DFT results

heavily doped β-Ga2O3 (C2/m) in which Sb occupies 1.67% of the Ga positions (N_Sb = 6.3×10²⁰ cm⁻³), dopants: neutral and periodic, site neighbors: 6 O, lattice: undoped r2SCAN, site symmetry: m, SOC: off; TASK on r2SCAN geometries (remark: not checked against measurements; another form is close in energy, and other methods may prefer it); shift of the valence band maximum on doping, referenced to the host atomic cores: -0.010 eV; retained spectral weight at the valence band maximum (VBM): 98 %; Sb-projected weight of the valence-band edge: 0.1 %
8-formula-unit anatase TiO2 cell containing 1 substitutional La_Ti and 1 interstitial Li_i, lowest-energy configuration in the search, zero-stress geometry, symmetry P1, a ≤ b along the parent anatase axes, single-domain crystal at constant strain, 0 K; LDA (remark: the same calculation in r2SCAN+rVV10 missed its lab check; the cell is polar, so this may be a frozen ferroelectric's response); average static permittivity ⟨ε_s⟩: 37.2; static dielectric constant along a: 34.7; static relative permittivity along the b axis: 51.9; c-axis static κ: 25.1
Pca2_1 Hf0.5Zr0.5O2 (001) slab in vacuum (6 cation layers), P ∥ c, alternating Hf/Zr planes, 3 H2O(ads) per face and 1 H⁺ moved (P+ face → P− face) per 26 Å²; r2SCAN on r2SCAN+rVV10 geometries (remark: not checked against measurements); γ_surf (mean of both faces, relative to the crystal and free H2O at 0 K): -0.56 J/m2; total energy referenced to the bulk monoclinic (P21/c) crystal and isolated H2O molecules at T = 0 K: -99.2 meV per cation; energy of the parent bulk crystal relative to the bulk monoclinic (P21/c) phase: 55.3 meV per cation
non-crystalline SiO2 with 4.1 surface OH groups per square nanometer, reaction MoOF4 → MoOF3* + F* at a full inhibitor layer of (dimethylamino)trimethylsilane (bound by SiMe3(NMe2) + H* → SiC3H9* + C2H7N; 2.8 per nm²), less one molecule per cell,, 1.45 nm² of surface per supercell; rev-vdW-DF2//r2SCAN+rVV10 (remark: not checked against measurements; one patch of a glass that a learned potential made; the slab has a lower form); reaction energy from the separated reactants to the adsorbed products: -0.52 eV
β-Si3N4(0001) (6.0 NH2/nm², 6.0 NH/nm²), C atom (in C2F3O2, which has no bond to the surface; bonded to 2 O and C) of reacted CF3COOH (split into C2F3O2 (with no bond to the surface) and H (on N)), adsorbed at a surface density of 0.67 × 10¹⁴ per cm²; r2SCAN ΔSCF on r2SCAN+rVV10 geometries (remark: not checked against measurements; other products may be lower); ΔBE_initial-state(C 1s) vs. C bonded to 2 O and C in CF3COOH(g): -2.54 eV
unimolecular decomposition of ScO(OH)(g) to Sc(OH)(g) and O(g); r2SCAN-D4//ωB97X-D3(BJ) (remark: not checked against measurements); bond dissociation energy at 0 K: 6.96 eV
gas-phase abstraction Ru(cymene)(tmm) + H → Ru(cyclo[C(CH(CH3)2)CHCHC(CH2)CHCH])(tmm) + H2, cymene: p-cymene, tmm: trimethylenemethane; transition-state theory with Eckart tunneling on r2SCAN-D4//ωB97X-D3(BJ) (remark: not checked against measurements); decadic logarithm of the reaction rate constant in cm³ per molecule per second at 100 °C in the high-pressure limit: -10.4; decadic logarithm of the reaction rate constant in cm³ per molecule per second at 200 °C in the high-pressure limit: -10.5; decadic logarithm of the reaction rate constant in cm³ per molecule per second at 300 °C in the high-pressure limit: -10.5; decadic logarithm of the reaction rate constant in cm³ per molecule per second at 400 °C in the high-pressure limit: -10.5
gas-phase oxygen transfer Ru(PhEt) + N2O → RuO(PhEt) + N2, PhEt: ethylbenzene; transition-state theory with Eckart tunneling on ωB97M-V//ωB97X-D3(BJ) (ωB97X-V for some structures) (remark: this method missed its lab check on rates; a lower saddle may exist; needs a change of spin, so may be far slower; overstated, as the saddle lies below the reactants); log10 of the HPL rate coefficient (cm³ molecule⁻¹ s⁻¹) on the triplet PES at 100 °C: -12.9; log10 of the HPL rate coefficient (cm³ molecule⁻¹ s⁻¹) on the triplet PES at 200 °C: -13.2; log10 of the HPL rate coefficient (cm³ molecule⁻¹ s⁻¹) on the triplet PES at 300 °C: -13.4; log10 of the HPL rate coefficient (cm³ molecule⁻¹ s⁻¹) on the triplet PES at 400 °C: -13.5